{"formula": "4H-SiC", "sg": "P6_3mc", "case": "molybdenum at the silicon position, 4H polytype, charge 0, spin 1, on the quasi-cubic site of Si, about C3v symmetry, nucleus: Si with 4 C at 1.87 to 1.90 Å, 3.04 Å from the atom with the most spin, mean of 3 alike", "xc": "r2SCAN on HSE06 geometries", "remark": "the isotropic part lacks core polarization", "isotropic ²⁹Si hyperfine coupling a [MHz]": -30.4, "axial ²⁹Si hyperfine coupling b (A∥ = a + 2b) [MHz]": -1.49}